DFT results

Crystal	Symmetry	Case	Theory	Calculated energy gap [eV]	observed
yttrium ruthenium silicide Y2Ru2Si	Immm	-	r2SCAN	0.00	-
lanthanum nickel silver germanide La2Ni4AgGe3	P-4m2	-	r2SCAN	0.00	-
Ga2GeTe	I-42d	-	G0W0 with spin-orbit coupling	1.01	-
Tl4TeCl2	I-42d	-	HSE06	1.49	-
calcium bismuth selenide Ca2Bi2Se5	Pnma	-	HSE06	1.30	-
Sr4As2O	I4/mmm	-	DD-r²SCANH with spin-orbit coupling	2.17	-
C49 zirconium disilicide	-	-	r2SCAN	0.00	band gap = 0 eV (metallic, no gap)
Al6Ge5	R-3c	start: r²SCAN	GW (G0W0 from r²SCAN)	0.87	-